DFT results

non-crystalline In–Ga–Zn oxide with [In]:[Ga]:[Zn] = 2:3:1, H atom (of a hydroxyl; nearest O at 0.974 and 2.02 Å; its O has In at 2.20 Å (which has 6 O), In at 2.22 Å (6 O)) at interstitial H (charge +1; as a hydroxyl; nearest metals Ga at 2.6 Å, In at 2.7 Å, In at 2.7 Å, Zn at 3.2 Å and Ga at 3.2 Å) by HSE06 on r2SCAN geometries (remark: such values missed their lab check, which had only other elements; a learned potential made the glass; includes a lasting rearrangement of the glass) → ²H NMR quadrupolar coupling parameter C_Q 0.275 MHz, ηQ 0.06